Simulation summary

hydrogen diffusing along a symmetric Σ3 (111)[1-10] tilt boundary in FCC copper was studied in RPBE (remark: the same calculation in r2SCAN missed its lab check), where its ΔE for moving the solute from its most stable bulk Cu site to the segregation site (negative = downhill) equals 0.00 eV.